Task: estimate the RPBE on r2SCAN geometries result for the recoil ejection of SiF from the surface of Si(111) with one Si-Cl bond per outermost atom, of which 7.8 per nm² are converted to Si-F (1.15 nm² cell, 0 K, initial velocity along the outward normal given to the whole SiF unit, which is anchored by 3 Si-Si bonds and whose Si sits 1.61 Å below the top atom) (remark: the same calculation in r2SCAN missed its lab check on differences between elements' cohesive energies).
Answer: unrelaxed binding energy of SiF (cost of removal as a neutral unit, all atoms fixed) 5.19 eV